Computed values

germanium, V(Ge)–P(Ge), at the measured lattice, charge 0, spin 1/2, about Cs symmetry, nucleus: Ge with 3 Ge at 2.46 to 2.48 Å, with the most spin by r2SCAN on HSE06 geometries (remark: probably depends on the cell's size; sensitive to the k-mesh) → local spin population from Voronoi analysis 0.297 electrons
hexagonal lanthana (P-3m1), Hf(La)–Hf(La), charge -1, spin 1/2, about C1 symmetry, nucleus: Hf with 6 O at 2.10 to 2.17 Å, part of the defect, 3.79 Å from the atom with the most spin by DD-PBE0 on HSE06 geometries (remark: this charge is never the stable one; the cell is far too small for this state) → local spin population from Voronoi analysis 0.003 electrons